HfSSe in P3m1, trigonal, two-dimensional crystal, 4 layers thick; r2SCAN+rVV10 (remark: doubtful); EA: 5.07 eV
monoclinic InGaO3 in C2/m, (100) surface, 6.5 Å film; GLLB-SC; theoretical minimum direct band gap: 4.111 eV; vs expt.: bulk InGaO3 (β-Ga2O3 type, C2/m): band gap 3.3 eV (approximate)